Simulation summary

VNbO5 (space group Cm, No. 8)
functional: DFT-PBEsol
d_min(Nb–first shell): 1.784 Å

NbTaO5 (space group P2/m, No. 10)
functional: DFT-r2SCAN
d_min(Nb–first shell): 1.923 Å
d_max from Nb to its first coordination shell: 2.094 Å